DFT results

Q: What does r2SCAN+rVV10 give for the band of the antisymmetric Mo-Cl stretch of Cl bonded to Mo (one mode per cell) at the reacting site after the step O-MoCl4* + NH3 → O-MoCl3(NH2)* + HCl (earlier: MoCl5 binds at O-H and loses Cl as HCl) on α-cristobalite SiO2(101) with 4.9 single silanols per nm² (1.6 nm² cell) (remark: such values missed their lab check in r2SCAN+rVV10; the product may have lower forms)?
A: The harmonic vibrational wavenumber ν̃ is 413 1/cm and the harmonic wavenumber after deuteration (H → D) is 414 1/cm.

Q: What does r2SCAN+rVV10 give for the band of the antisymmetric C-H stretch of CH3 bonded to N (the higher in wavenumber of 2 such; one mode per cell) at the reacting site after the step Si-H* + Hf(NEtMe)4 → Si-Hf(NEtMe)3* + HNEtMe on H-passivated Si(100)-2×1 surface made up of H–Si–Si–H dimers (lateral cell size 1.2 nm²) (remark: the product may have lower forms)?
A: The harmonic vibrational wavenumber ν̃ is 3074 1/cm, the fundamental frequency in the Morse oscillator model is 2944 1/cm and the harmonic wavenumber after deuteration (H → D) is 2275 1/cm.